Relaxed structures from a DFT study of interstitial O near the interface of HfO2/SiO2 on Si0.5Ge0.5(001) strained to Si

They can include metastable forms and reference structures, such as a clean host or a free molecule. Learned potentials proposed many of the starting structures, and made any amorphous part.

A periodic cell (Ge40H4Hf33O131Si82, charge -2), relaxed in r2SCAN:
290
Lattice="10.8885 0 0 0 10.8885 0 1.0953 -0.3708 38.3968" pbc="T T T"
O 8.275 8.129 0.027
Si 9.439 9.262 0.14
Si 4.012 3.849 0.171
Si 1.945 7.041 0.248
Si 4.005 9.428 0.238
Si 1.573 1.732 0.277
Si 7.187 6.965 0.343
Si 7.459 1.795 0.437
Si 9.087 3.605 0.442
Si 0.17 8.091 1.44
Si 2.801 0.083 1.503
Si 5.614 2.733 1.548
Ge 5.57 8.212 1.537
Si 8.448 0.031 1.578
Si 2.997 5.478 1.586
Ge 10.931 2.784 1.681
Si 8.276 5.406 1.677
Si 4.213 1.375 2.922
Si 9.721 6.785 2.944
Ge 1.501 9.507 2.888
Ge 1.515 4.189 2.99
Ge 4.282 6.832 3.043
Ge 6.979 9.594 2.953
Ge 9.714 1.312 3.12
Ge 6.891 4.087 3.062
Si 2.872 2.735 4.322
Si 8.344 8.162 4.31
Si 5.541 0.018 4.355
Si 8.312 2.735 4.423
Si 0.126 5.487 4.417
Si 2.879 8.218 4.365
Ge 5.597 5.472 4.509
Ge 0.218 10.825 4.46
Ge 1.565 1.399 5.82
Ge 6.928 1.365 5.767
Ge 4.147 4.081 5.814
Si 9.669 4.099 5.8
Ge 1.521 6.848 5.77
Ge 7.023 6.871 5.841
Ge 9.632 9.497 5.806
Si 4.221 9.55 5.788
Si 2.903 0.014 7.219
Si 8.304 0.033 7.173
Ge 5.563 2.726 7.215
Si 10.994 2.725 7.192
Si 2.85 5.497 7.198
Si 8.349 5.45 7.223
Si 5.564 8.197 7.199
Ge 11.027 8.16 7.24
Si 9.624 1.374 8.588
Ge 1.495 4.104 8.557
Ge 6.942 4.117 8.625
Si 4.21 6.822 8.589
Ge 1.512 9.565 8.638
Ge 6.966 9.565 8.574
Ge 4.213 1.372 8.673
Ge 9.649 6.807 8.682
Si 10.936 0.007 9.985
Si 8.266 2.697 10.014
Si 2.859 2.808 10.002
Si 5.527 5.462 10
Si 2.895 8.169 10.007
Si 8.305 8.25 10.026
Ge 5.621 0.001 10.073
Ge 11.05 5.422 10.066
Ge 1.492 1.362 11.275
Ge 6.902 6.865 11.348
Ge 9.6 4.05 11.42
Si 4.208 4.122 11.443
Ge 1.537 6.847 11.454
Ge 4.238 9.505 11.468
Si 9.632 9.566 11.471
Ge 6.951 1.384 11.559
Si 2.792 0.011 12.697
Si 8.273 5.543 12.713
Ge 10.973 2.602 12.775
Si 11.065 8.264 12.806
Si 5.457 2.734 12.892
Si 2.933 5.519 12.862
Si 8.292 -0.029 12.985
Ge 5.6 8.133 12.969
Ge 1.469 4.096 14.03
Ge 6.844 4.255 14.089
Si 9.626 6.91 14.09
Si 4.023 1.315 14.207
Ge 1.288 9.859 14.163
Ge 9.645 1.327 14.384
Ge 4.099 6.893 14.496
Ge 6.939 9.547 14.513
Si 8.498 3.166 15.349
Si 10.793 5.304 15.275
Si 3.051 8.882 15.449
Si 2.414 2.533 15.493
Si 4.916 10.451 15.507
Si 5.845 5.733 15.658
Si 8.22 7.853 15.774
O 9.661 4.242 15.852
O 7.013 6.799 16.074
O 1.218 1.728 16.272
H 0.656 5.94 16.381
Si 10.684 0.928 16.511
O 7.694 2.703 16.672
O 3.148 3.334 16.715
H 5.163 0.006 16.912
O 2.415 8.708 16.99
O 5.457 5.038 17.061
O 11.161 10.359 17.082
O 8.955 8.014 17.26
O 9.678 1.551 17.575
Si 1.278 9.413 17.908
Si 8.266 2.494 18.206
Si 2.759 3.372 18.285
O 10.184 5.916 18.352
O 1.261 4.031 18.466
Si 5.61 4.421 18.542
Si 9.847 7.482 18.518
O 11.242 8.283 18.612
O 6.788 3.384 18.771
O 2.773 1.862 18.865
O 9.374 3.531 18.929
O 4.048 4.079 18.984
Si 10.665 4.501 19.002
O 7.714 1.222 19.102
O 2.05 10.224 19.091
O 6.025 5.596 19.632
Si 2.168 0.757 19.843
O 9.063 7.696 19.976
O 0.675 1.292 20.233
O 6.795 9.984 20.302
Si 7.657 0.485 20.497
O 10.899 4.79 20.586
O 9.23 0.208 20.882
Si 6.475 5.156 21.114
O 3.041 0.597 21.199
Si 10.506 1.019 21.388
O 7.925 4.577 21.526
Si 9.294 7.964 21.556
Hf 6.102 8.735 21.605
O 5.38 4.126 21.783
O 7.119 1.198 21.864
O 6.432 6.622 21.863
O 10.448 8.947 21.931
O 3.344 5.736 22.006
Hf 9.84 4.456 22.125
O 10.151 2.404 22.245
O 4.238 8.215 22.261
O 9.462 6.573 22.448
O 7.942 8.513 22.39
O 2.915 3.139 22.506
Si 3.981 4.339 22.518
O 1.639 7.677 22.487
O 11.206 0.28 22.664
Si 3.099 7.159 22.71
O 5.518 10.226 22.87
Hf 3.204 1.024 23.098
Hf 0.787 9.223 23.444
O 11.383 4.809 23.49
Hf 7.669 6.565 23.618
O 2.684 9.94 23.617
Hf 6.663 0.844 23.758
O 4.975 1.924 23.867
O 1.679 1.817 24.095
O 3.936 4.563 24.188
O 6.55 4.961 24.181
Hf 10.525 1.535 24.267
O 8.49 1.95 24.3
O 8.95 4.833 24.297
O 3.423 7.17 24.388
O 5.97 7.57 24.383
Hf 4.549 9.16 24.417
Hf 1.932 3.825 24.505
Hf 10.506 6.028 25.042
O 11.54 7.825 24.99
O 8.786 7.417 25.105
O 10.712 10.593 25.051
O 6.3 10.148 25.18
Hf 7.596 3.574 25.335
Hf 5.124 5.903 25.32
O 3.788 0.338 25.388
O 11.069 3.061 25.591
O 6.656 1.661 25.831
O 1.45 5.474 25.806
Hf 4.621 2.186 26.005
O 2.798 3.005 26.241
O 5.673 3.992 26.296
Hf 2.237 7.31 26.328
O 3.793 8.768 26.337
O 6.759 6.274 26.677
O 3.835 6.011 26.842
O 8.682 9.748 26.828
O 9.86 5.989 26.929
Hf 6.91 -0.239 27.03
Hf 8.37 7.567 27.086
Hf 10.601 10.405 27.097
O 1.526 0.764 27.176
O 8.072 3.745 27.237
O 1.36 9.113 27.191
Hf 3.105 10.471 27.207
O 9.99 1.434 27.355
Hf 1.013 2.705 27.471
O 4.762 0.908 27.669
O 6.546 8.846 27.87
Hf 6.576 4.902 28.218
O 10.049 7.938 28.336
O 2.02 6.902 28.398
O 7.328 1.127 28.496
O 10.458 3.9 28.526
O 2.297 3.793 28.646
Hf 8.945 2.481 28.693
O 4.961 3.689 28.822
Hf 3.455 5.465 28.819
O 8.099 6.153 28.877
Hf 10.028 5.845 29.058
O 5.292 6.399 29.179
O 2.849 9.713 29.185
O 10.689 10.325 29.192
Hf 0.905 8.502 29.293
Hf 5.657 1.867 29.516
O 0.985 1.859 29.674
O 7.36 3.445 29.726
Hf 5.818 8.342 29.691
O 5.47 10.504 30.001
O 3.781 1.507 30.213
O 11.131 6.93 30.435
Hf 2.415 2.97 30.516
O 9.338 1.865 30.594
O 2.956 5.117 30.707
O 7.435 8.211 30.671
Hf 3.66 10.366 30.841
Hf 10.957 0.481 30.899
O 9.592 4.652 31.057
O 4.465 8.476 31.21
O 0.983 9.353 31.207
O 5.903 2.495 31.564
Hf 7.984 3.23 31.708
O 2.002 0.847 31.922
O 1.109 3.68 31.975
Si 7.762 8.394 32.241
Si 10.628 4.493 32.276
O 3.554 3.376 32.388
O 7.123 4.915 32.387
O 9.221 7.829 32.504
Hf 11.215 7.862 32.456
O 9.935 0.078 32.595
O 2.441 7.209 32.578
O 7.516 9.939 32.628
Si 4.882 2.596 32.836
Hf 2.562 5.178 32.776
O 7.86 1.692 32.94
O 11.283 5.806 32.94
O 3.263 9.832 33.026
O 6.553 7.578 33.057
Si 8.462 0.233 33.238
O 4.308 1.114 33.209
O 4.772 5.937 33.25
Si 2.796 0.469 33.312
Hf 4.104 7.946 33.27
O 9.806 3.574 33.373
Si 6.421 5.927 33.397
O 5.475 3.319 34.174
O 11.223 8.717 34.249
O 1.958 0.769 34.622
O 2.488 5.192 34.737
O 7.222 5.83 34.815
O 8.302 0.057 34.861
Si 10.015 3.425 35.038
O 3.465 7.605 35.13
O 11.539 2.871 35.378
O 3.513 2.528 35.639
O 8.812 2.503 35.559
O 9.675 4.908 35.566
O 9.291 7.456 35.553
Si 5.14 2.791 35.701
Si 10.787 8.133 35.684
O 6.222 1.557 35.817
Si 1.984 1.942 35.756
Si 8.521 6.048 35.781
Si 2.484 6.446 35.758
Si 7.835 1.233 35.869
O 11.861 6.974 36.027
O 10.836 9.201 36.936
O 5.463 3.78 36.956
O 1.881 1.239 37.208
O 2.889 5.875 37.224
O 7.903 5.955 37.276
O 8.158 0.775 37.37
H 5.701 9.604 37.387
H 10.649 3.631 37.496
O 3.976 7.942 38.206
O 3.911 2.377 38.388

A periodic cell (Ge40H4Hf33O131Si82, charge -2), relaxed in r2SCAN:
290
Lattice="10.8885 0 0 0 10.8885 0 1.0953 -0.3708 38.3968" pbc="T T T"
O 8.307 8.115 0.027
Si 9.455 9.264 0.142
Si 4.027 3.852 0.164
Si 1.964 7.045 0.249
Si 4.029 9.427 0.231
Si 1.592 1.732 0.273
Si 7.207 6.962 0.348
Si 7.477 1.798 0.434
Si 9.11 3.606 0.436
Si 0.195 8.098 1.439
Si 2.826 0.082 1.496
Si 5.637 2.741 1.542
Ge 5.596 8.217 1.533
Si 8.469 0.033 1.572
Si 3.019 5.479 1.58
Ge 0.069 2.79 1.674
Si 8.303 5.404 1.677
Si 4.246 1.373 2.913
Si 9.753 6.783 2.939
Ge 1.532 9.507 2.886
Ge 7.009 9.593 2.949
Ge 1.545 4.188 2.985
Ge 4.313 6.83 3.032
Ge 9.745 1.31 3.106
Ge 6.92 4.083 3.062
Si 5.576 0.018 4.348
Si 2.91 2.735 4.311
Si 8.378 8.161 4.301
Si 8.348 2.728 4.41
Si 0.163 5.486 4.413
Si 2.915 8.214 4.356
Ge 5.629 5.475 4.502
Ge 0.247 10.829 4.453
Ge 1.608 1.396 5.804
Ge 6.973 1.357 5.76
Ge 4.182 4.082 5.807
Si 9.708 4.089 5.785
Ge 1.563 6.843 5.765
Ge 7.06 6.867 5.832
Si 4.262 9.543 5.776
Ge 9.665 9.497 5.796
Si 2.943 0.006 7.199
Si 8.341 0.021 7.177
Ge 5.612 2.73 7.192
Si 11.046 2.722 7.174
Si 8.39 5.441 7.203
Si 2.893 5.497 7.202
Si 5.606 8.193 7.193
Ge 11.068 8.163 7.222
Ge 4.261 1.369 8.633
Si 9.698 1.356 8.566
Ge 1.535 4.097 8.553
Ge 6.992 4.11 8.611
Si 4.268 6.816 8.593
Ge 9.693 6.803 8.649
Ge 7.007 9.545 8.584
Ge 1.565 9.551 8.624
Ge 5.653 0.011 10.05
Si 11 -0.013 9.98
Si 8.352 2.693 9.968
Si 2.932 2.805 9.972
Ge 11.085 5.434 10.048
Si 5.589 5.459 10.003
Si 2.944 8.163 10.006
Si 8.348 8.202 10.023
Ge 1.564 1.365 11.245
Si 4.278 4.107 11.431
Ge 9.608 4.097 11.399
Ge 1.586 6.831 11.449
Ge 6.979 6.813 11.393
Si 9.687 9.523 11.445
Ge 7.024 1.398 11.478
Ge 4.269 9.525 11.46
Si 2.87 0.065 12.724
Ge 11.051 2.672 12.673
Si 5.66 2.81 12.842
Si 8.263 5.44 12.839
Si 11.084 8.199 12.817
Si 8.311 -0.067 12.892
Si 2.983 5.489 12.852
Ge 5.655 8.146 12.924
Si 4.317 1.341 14.092
Ge 1.558 4.03 14.06
Si 9.704 6.798 14.133
Ge 9.78 1.264 14.153
Ge 1.464 9.702 14.153
Ge 7.1 3.987 14.335
Ge 4.215 6.858 14.432
Ge 7.033 9.502 14.481
Si 2.74 2.467 15.376
Si 10.936 5.253 15.374
Si 3.224 8.819 15.503
Si 5.045 10.443 15.478
Si 5.928 5.671 15.601
Si 8.284 7.8 15.756
O 1.905 1.17 15.911
Si 11.26 0.585 15.953
Si 9.353 2.645 15.994
O 9.874 4.205 16.099
O 7.081 6.747 16.077
H 0.83 5.978 16.408
O 3.091 3.319 16.732
O 10.496 1.787 16.836
H 5.291 0.043 16.869
O 7.99 2.449 16.875
O 5.266 5.26 17.05
O 2.553 8.669 17.039
O 11.244 10.243 17.037
O 8.982 8.054 17.25
Si 1.358 9.342 17.914
Si 2.601 3.385 18.267
Si 7.835 2.747 18.44
O 1.085 3.984 18.414
O 10.059 5.909 18.364
Si 5.304 4.655 18.52
Si 9.844 7.503 18.515
O 6.413 3.488 18.637
O 11.297 8.21 18.601
O 2.708 1.906 18.905
O 9.219 3.488 18.924
O 3.786 4.265 18.977
Si 10.525 4.486 18.985
O 2.053 10.22 19.102
O 7.581 1.399 19.272
O 5.88 5.678 19.659
Si 2.122 0.759 19.857
O 9.048 7.76 19.957
O 0.613 1.262 20.232
O 6.716 10.037 20.319
Si 7.595 0.502 20.587
O 10.775 4.735 20.567
O 9.181 0.199 20.836
Si 6.389 5.202 21.127
O 2.989 0.618 21.219
Si 10.441 1.015 21.392
O 7.841 4.555 21.402
Si 9.228 7.985 21.551
Hf 6.027 8.777 21.634
O 5.305 4.152 21.771
O 6.392 6.652 21.881
O 7.115 1.197 21.963
O 3.276 5.756 22.015
O 10.386 8.945 21.961
Hf 9.736 4.457 22.138
O 10.063 2.402 22.233
O 4.171 8.231 22.241
O 9.351 6.571 22.41
O 7.882 8.551 22.385
O 2.863 3.151 22.518
Si 3.915 4.362 22.532
O 1.573 7.69 22.503
O 11.114 0.282 22.678
Si 3.038 7.182 22.718
O 5.448 10.254 22.903
Hf 3.172 1.038 23.127
O 11.304 4.803 23.481
Hf 0.725 9.237 23.47
O 2.621 9.955 23.626
Hf 7.609 6.623 23.661
Hf 6.618 0.844 23.848
O 4.943 1.952 23.895
O 1.616 1.817 24.089
O 3.874 4.589 24.195
O 6.489 4.998 24.164
Hf 10.463 1.545 24.281
O 8.436 1.988 24.334
O 8.878 4.867 24.291
O 3.371 7.199 24.393
O 5.909 7.607 24.391
Hf 1.87 3.829 24.505
Hf 4.473 9.191 24.453
O 11.485 7.832 25.006
Hf 10.455 6.032 25.057
O 8.755 7.455 25.116
O 10.656 10.607 25.068
O 6.246 10.146 25.223
Hf 7.526 3.602 25.345
Hf 5.066 5.923 25.324
O 3.747 0.339 25.39
O 11.016 3.075 25.595
O 1.403 5.484 25.796
O 6.605 1.673 25.871
Hf 4.557 2.203 26.024
O 2.733 3.02 26.245
O 5.614 4.015 26.288
Hf 2.18 7.32 26.345
O 3.741 8.77 26.364
O 6.725 6.277 26.661
O 3.782 6.024 26.848
O 9.816 5.998 26.937
O 8.625 9.776 26.855
Hf 6.828 -0.237 27.082
Hf 8.322 7.595 27.106
Hf 10.544 10.42 27.117
O 1.48 0.777 27.187
O 8.023 3.76 27.239
O 1.306 9.124 27.204
Hf 3.055 10.48 27.227
O 9.951 1.453 27.369
Hf 0.964 2.716 27.482
O 4.73 0.909 27.684
O 6.531 8.812 27.888
Hf 6.533 4.919 28.221
O 10 7.952 28.345
O 1.964 6.905 28.406
O 7.296 1.137 28.522
O 10.415 3.916 28.533
Hf 8.901 2.498 28.702
O 2.256 3.8 28.655
O 4.915 3.706 28.823
Hf 3.41 5.473 28.828
O 8.051 6.172 28.881
Hf 9.982 5.859 29.069
O 5.25 6.402 29.18
O 2.791 9.722 29.201
O 10.641 10.337 29.208
Hf 0.858 8.515 29.306
Hf 5.617 1.889 29.511
O 0.948 1.87 29.682
O 7.319 3.47 29.729
Hf 5.793 8.334 29.71
O 5.437 10.488 29.984
O 3.751 1.509 30.218
O 11.085 6.941 30.444
Hf 2.382 2.973 30.524
O 9.3 1.883 30.602
O 2.922 5.123 30.715
O 7.407 8.204 30.695
Hf 3.635 10.366 30.843
Hf 10.922 0.493 30.911
O 9.556 4.664 31.063
O 4.43 8.473 31.216
O 0.936 9.362 31.22
O 5.87 2.51 31.562
Hf 7.947 3.242 31.715
O 1.971 0.854 31.926
O 1.076 3.685 31.978
Si 10.595 4.498 32.279
Si 7.731 8.403 32.263
O 3.521 3.38 32.397
O 7.096 4.931 32.397
O 9.19 7.841 32.533
Hf 11.183 7.867 32.469
O 9.9 0.096 32.604
O 2.411 7.213 32.586
O 7.482 9.951 32.633
Si 4.854 2.603 32.837
Hf 2.528 5.182 32.784
O 7.82 1.703 32.948
O 11.252 5.808 32.946
O 3.237 9.836 33.024
O 6.521 7.591 33.081
Si 8.425 0.247 33.244
O 4.284 1.116 33.205
Si 2.771 0.474 33.313
O 4.746 5.943 33.262
Hf 4.075 7.95 33.279
O 9.778 3.575 33.375
Si 6.395 5.936 33.414
O 5.457 3.322 34.172
O 11.21 8.722 34.258
O 1.942 0.773 34.628
O 2.462 5.197 34.744
O 7.204 5.837 34.826
O 8.275 0.064 34.865
Si 9.998 3.428 35.04
O 3.438 7.612 35.137
O 11.523 2.873 35.377
O 3.498 2.541 35.636
O 8.795 2.509 35.566
O 9.663 4.914 35.564
O 9.276 7.463 35.559
Si 5.126 2.799 35.702
Si 10.773 8.137 35.693
O 6.205 1.563 35.824
Si 1.972 1.948 35.758
Si 8.51 6.053 35.787
Si 2.463 6.449 35.767
Si 7.817 1.24 35.877
O 11.841 6.973 36.039
O 5.46 3.795 36.947
O 10.835 9.212 36.936
O 1.884 1.245 37.21
O 2.883 5.878 37.227
O 7.903 5.954 37.285
O 8.152 0.777 37.373
H 5.724 9.602 37.379
H 10.669 3.639 37.49
O 4.005 7.935 38.198
O 3.937 2.368 38.376

A periodic cell (Ge40H4Hf33O131Si82), relaxed in r2SCAN:
290
Lattice="10.8885 0 0 0 10.8885 0 1.0953 -0.3708 38.3968" pbc="T T T"
O 2.804 2.772 0.025
O 8.26 8.156 0.059
Si 9.431 9.282 0.131
Si 4.004 3.871 0.162
Si 1.935 7.06 0.24
Si 3.991 9.455 0.232
Si 1.56 1.751 0.271
Si 7.178 6.981 0.334
Si 7.452 1.816 0.428
Si 9.079 3.632 0.439
Si 0.159 8.112 1.436
Si 2.788 0.108 1.503
Si 5.606 2.756 1.542
Ge 5.559 8.234 1.524
Si 8.443 0.055 1.572
Si 2.991 5.5 1.58
Ge 10.919 2.807 1.676
Si 8.265 5.428 1.679
Si 4.203 1.4 2.916
Si 9.71 6.809 2.939
Ge 1.483 9.534 2.882
Ge 6.967 9.618 2.937
Ge 1.504 4.214 2.978
Ge 4.269 6.861 3.03
Ge 9.702 1.339 3.113
Ge 6.877 4.111 3.057
Si 5.53 0.041 4.343
Si 2.859 2.762 4.312
Si 8.328 8.188 4.298
Si 8.301 2.76 4.413
Si 11.003 5.508 4.407
Si 2.866 8.245 4.351
Ge 0.201 -0.034 4.457
Ge 5.581 5.501 4.497
Ge 1.55 1.43 5.814
Ge 6.918 1.387 5.752
Ge 4.134 4.11 5.802
Si 9.657 4.122 5.788
Ge 1.51 6.872 5.753
Ge 7.005 6.896 5.829
Ge 9.611 9.525 5.796
Si 4.207 9.576 5.772
Si 2.891 0.041 7.202
Si 8.281 0.056 7.169
Ge 5.559 2.758 7.192
Si 10.982 2.758 7.187
Si 2.838 5.529 7.188
Si 8.332 5.471 7.203
Si 5.543 8.221 7.187
Ge 11.014 8.185 7.217
Ge 4.208 1.404 8.642
Si 9.614 1.396 8.572
Ge 1.485 4.146 8.554
Ge 6.931 4.141 8.613
Si 4.2 6.844 8.581
Ge 9.634 6.833 8.649
Ge 1.498 9.59 8.613
Ge 6.933 9.584 8.571
Si 10.924 0.021 9.968
Si 8.259 2.72 9.998
Si 2.868 2.844 9.974
Si 5.519 5.486 9.995
Si 2.876 8.204 9.993
Si 8.279 8.251 10.001
Ge 5.598 0.044 10.071
Ge 11.026 5.471 10.062
Ge 1.478 1.41 11.222
Ge 6.889 6.883 11.35
Ge 9.585 4.082 11.401
Si 4.201 4.151 11.433
Si 9.582 9.589 11.431
Ge 6.943 1.416 11.542
Ge 1.532 6.891 11.45
Ge 4.229 9.513 11.458
Si 2.807 0.121 12.675
Ge 11 2.661 12.74
Si 8.252 5.544 12.73
Si 2.914 5.542 12.848
Si 10.94 8.242 12.798
Si 5.465 2.758 12.886
Si 8.268 -0.019 12.963
Ge 5.621 8.186 12.968
Ge 1.49 4.113 14.037
Ge 1.467 9.668 14.045
Ge 6.888 4.204 14.125
Si 9.594 6.875 14.145
Si 4.058 1.348 14.228
Ge 9.803 1.21 14.277
Ge 4.144 6.889 14.428
Ge 6.96 9.566 14.539
Si 8.597 3.064 15.343
Si 10.817 5.284 15.306
Si 2.452 2.559 15.497
Si 4.961 10.497 15.549
Si 3.15 8.861 15.56
Si 5.867 5.716 15.694
O 9.714 4.164 15.839
Si 8.218 7.862 15.818
O 7 6.814 16.087
O 1.266 1.674 16.19
H 0.667 5.92 16.415
Si 10.773 0.855 16.517
O 7.777 2.498 16.594
O 3.141 3.348 16.732
H 5.193 0.071 16.945
O 11.295 10.251 16.918
O 2.483 8.627 17.044
O 5.399 5.074 17.078
O 8.957 8.024 17.278
O 9.742 1.412 17.559
Si 1.314 9.364 17.928
Si 8.225 2.443 18.195
Si 2.736 3.365 18.311
O 10.157 5.899 18.336
O 1.236 4.024 18.441
Si 5.591 4.397 18.547
Si 9.838 7.465 18.549
O 6.752 3.319 18.594
O 11.245 8.258 18.596
O 2.74 1.844 18.848
O 9.358 3.492 18.798
O 4.037 4.059 18.995
Si 10.63 4.474 18.991
O 7.72 1.194 19.11
O 2.044 10.228 19.073
O 6.077 5.516 19.634
Si 2.16 0.751 19.87
O 9.06 7.695 19.98
O 0.663 1.27 20.241
O 6.79 9.961 20.302
Si 7.658 0.451 20.518
O 10.835 4.723 20.567
O 9.237 0.183 20.871
Si 6.495 5.133 21.149
O 3.047 0.584 21.2
Si 10.499 0.998 21.411
O 7.935 4.505 21.497
Si 9.291 7.958 21.573
Hf 6.102 8.732 21.644
O 5.382 4.113 21.789
O 7.125 1.179 21.869
O 6.473 6.612 21.852
O 10.467 8.921 21.916
O 3.35 5.72 22.006
Hf 9.829 4.433 22.17
O 4.238 8.195 22.23
O 10.147 2.385 22.254
O 9.437 6.552 22.431
O 7.955 8.524 22.41
O 2.924 3.121 22.507
Si 3.983 4.326 22.532
O 1.642 7.658 22.488
O 11.194 0.256 22.678
Si 3.106 7.146 22.711
O 5.499 10.232 22.881
Hf 3.216 1.012 23.122
O 11.391 4.803 23.493
Hf 0.79 9.201 23.454
O 2.683 9.923 23.613
Hf 7.678 6.584 23.658
Hf 6.666 0.837 23.782
O 4.982 1.923 23.878
O 1.68 1.8 24.095
O 3.936 4.557 24.195
O 6.558 4.969 24.173
Hf 10.527 1.515 24.295
O 8.493 1.945 24.304
O 8.956 4.83 24.297
O 3.435 7.168 24.386
O 5.973 7.58 24.37
Hf 4.54 9.164 24.439
Hf 1.934 3.812 24.518
O 11.551 7.804 24.996
Hf 10.516 6.01 25.071
O 8.81 7.419 25.12
O 10.717 10.572 25.062
O 6.304 10.144 25.187
Hf 7.593 3.569 25.342
Hf 5.126 5.9 25.321
O 3.79 0.327 25.379
O 11.073 3.055 25.595
O 6.661 1.655 25.839
O 1.462 5.458 25.818
Hf 4.625 2.182 26.021
O 2.8 2.991 26.246
O 5.674 3.988 26.283
Hf 2.244 7.3 26.343
O 3.797 8.762 26.347
O 6.769 6.266 26.667
O 3.845 6.006 26.846
O 8.682 9.743 26.839
O 9.866 5.977 26.946
Hf 6.908 -0.251 27.047
Hf 8.375 7.566 27.107
Hf 10.6 10.396 27.113
O 1.526 0.758 27.178
O 8.074 3.739 27.238
O 1.362 9.104 27.196
Hf 3.1 10.464 27.217
O 9.99 1.428 27.354
Hf 1.013 2.698 27.487
O 4.763 0.894 27.67
O 6.554 8.828 27.876
Hf 6.581 4.9 28.221
O 10.053 7.933 28.345
O 2.026 6.893 28.405
O 7.328 1.12 28.502
O 10.458 3.892 28.535
Hf 8.945 2.472 28.698
O 2.302 3.783 28.655
O 4.967 3.676 28.808
Hf 3.46 5.455 28.827
O 8.099 6.154 28.881
Hf 10.028 5.836 29.075
O 5.298 6.388 29.183
O 2.848 9.709 29.188
O 10.69 10.319 29.201
Hf 0.91 8.496 29.302
Hf 5.658 1.863 29.521
O 0.985 1.852 29.677
O 7.362 3.443 29.728
Hf 5.823 8.333 29.701
O 5.47 10.492 29.998
O 3.786 1.502 30.221
O 11.134 6.926 30.446
Hf 2.414 2.961 30.527
O 9.336 1.861 30.601
O 2.961 5.109 30.714
O 7.44 8.209 30.681
Hf 3.662 10.36 30.843
Hf 10.957 0.476 30.908
O 9.591 4.653 31.063
O 4.464 8.469 31.215
O 0.987 9.351 31.214
O 5.905 2.493 31.569
Hf 7.983 3.228 31.712
O 2.003 0.85 31.929
O 1.108 3.68 31.981
Si 10.629 4.495 32.281
Si 7.763 8.395 32.251
O 3.552 3.372 32.398
O 7.123 4.912 32.396
O 9.221 7.829 32.522
Hf 11.214 7.86 32.457
O 9.935 0.077 32.606
O 2.441 7.208 32.586
O 7.514 9.939 32.641
Si 4.883 2.595 32.838
Hf 2.563 5.178 32.779
O 7.861 1.696 32.956
O 11.282 5.805 32.951
O 3.267 9.833 33.031
O 6.551 7.577 33.064
Si 8.461 0.234 33.244
O 4.311 1.116 33.228
Si 2.8 0.469 33.317
O 4.769 5.935 33.26
Hf 4.107 7.947 33.27
O 9.805 3.576 33.38
Si 6.419 5.927 33.4
O 5.474 3.323 34.178
O 11.232 8.717 34.256
O 1.961 0.773 34.63
O 2.479 5.194 34.748
O 7.221 5.832 34.822
O 8.303 0.061 34.872
Si 10.012 3.43 35.037
O 3.466 7.61 35.14
O 11.534 2.876 35.394
O 8.813 2.513 35.58
O 9.677 4.912 35.579
O 9.293 7.463 35.573
O 3.512 2.535 35.662
Si 5.137 2.797 35.698
Si 10.79 8.137 35.684
O 6.22 1.568 35.836
Si 1.981 1.949 35.752
Si 8.523 6.052 35.776
Si 2.482 6.453 35.755
Si 7.833 1.242 35.867
O 11.865 6.987 36.059
O 10.829 9.215 36.939
O 5.456 3.79 36.96
O 1.873 1.251 37.215
O 2.892 5.884 37.23
O 7.904 5.962 37.28
O 8.149 0.785 37.378
H 5.688 9.637 37.387
H 10.658 3.678 37.507
O 3.956 7.972 38.223
